Computed values

compound & space group & case & functional & remark & result & experiment \\
\hline
inverse Heusler Mn$_2$CoSi & - & neutral Co vacancy (V$_{Co}$), simulation box of 32 atoms & PBE & doubtful & average outward relaxation of the first-neighbor shell around the defect -0.108 Å; largest displacement magnitude among host-lattice atoms 0.184 Å & - \\
Zn2CdS3 & Cmc21 & - & rSCAN & doubtful: it includes the strain energy of another functional's geometry & formation energy from the elements -0.93 eV atom⁻¹ & - \\
Mg5Zn2O7 & C2/m & - & PBEsol & - & formation energy from the elements -2.37 eV atom⁻¹ & - \\
As & Cmce & Zn substituting for As, 1 in 24 & r2SCAN & doubtful & near-Fermi-level density of states (DOS, window half-width ≈ 0.4 eV) 0.168 states/eV per atom & - \\
SrZn$_2$Sb$_2$ & P$\bar{3}$m1 & neutral Sr vacancy (V$_{Sr}$), simulation box of 30 atoms & PBEsol & - & average outward relaxation of the first-neighbor shell around the defect -0.113 Å; largest displacement magnitude among host-lattice atoms 0.115 Å & - \\
fcc copper(001) surface & - & film 10.7 angstroms in thickness & PBEsol & - & surface energy σ 1.78 J m⁻² & Cu (Fm-3m): mean surface energy 1.65 J/m² (solid-vapour) \\
TiZrNTe$_2$ & - & nanosheet & PBEsol & doubtful & work function Φ 4.46 eV & - \\
zinc-blende Si$_{0.5}$Sn$_{0.5}$(110) surface & - & 12.7 Å thick hydrogen-passivated film & LAK & doubtful: it includes the strain energy of another functional's geometry & excess energy per unit surface area vs. the bulk and free H$_2$ molecules 0.222 J m⁻² & - \\
TiSSe & P3m1 & neutral Se interstitial, 27-atom cell & LDA & - & near-Fermi-level density of states (DOS, window half-width ≈ 0.4 eV) 0.415 states/eV per atom & - \\
CdSe (cadmium(II) selenide) & - & (10$\bar{1}$0) thin film, around 15 angstroms thick, outermost selenium swapped out for tellurium & PBEsol & - & ionization potential (IP) 5.10 eV & - \\
CuZnO$_2$ & P3m1 & F dopant on an O site (F$_{O}$) (site 3 of 6), substituted fraction x = 1/18 & PBEsol & - & ΔE$_{sub}$ -1.14 eV & - \\
ordered Ga$_{0.8}$Al$_{0.2}$P(100) surface & Imm2 & film 5.8 angstroms in thickness & r2SCAN+D3(BJ) & - & ionization potential (IP) 5.69 eV & - \\